Calculated properties

Ti5MoMn6 (Immm) by r2SCAN → ρλ along the worst axis 11.4 ×10⁻¹⁶ Ω m², current spin polarization -28 %
CaMgIn6 (P4/mmm) by r2SCAN → ρλ along the worst axis 10.4 ×10⁻¹⁶ Ω m²
Sr2MgAg2 (C2/m) by r2SCAN → ρλ along the worst axis 25.0 ×10⁻¹⁶ Ω m²
Nb6ZnSn (Cmmm) by r2SCAN → ρλ along the worst axis 20.3 ×10⁻¹⁶ Ω m²
V2Rh3Ir3 (Pm) by r2SCAN → ρλ along the worst axis 12.9 ×10⁻¹⁶ Ω m²
Rh4Zn2SnSi (P4/mmm) by r2SCAN → ρλ along the worst axis 16.7 ×10⁻¹⁶ Ω m²
WCo3 (I4/mmm) by r2SCAN → ρλ along the worst axis 34.7 ×10⁻¹⁶ Ω m²
LaPd2GeSi (I4mm) by r2SCAN → ρλ along the worst axis 15.4 ×10⁻¹⁶ Ω m²
CaNi3Ge2 (P63/mmc) by r2SCAN → ρλ along the worst axis 61.9 ×10⁻¹⁶ Ω m²
BaAu2Si (Pm) by r2SCAN → ρλ along the worst axis 188 ×10⁻¹⁶ Ω m²
Y3Cu (Pnma) by r2SCAN → ρλ along the worst axis 48.8 ×10⁻¹⁶ Ω m², current spin polarization -5 %
PdAg (I41/amd) by r2SCAN → ρλ along the worst axis 17.6 ×10⁻¹⁶ Ω m²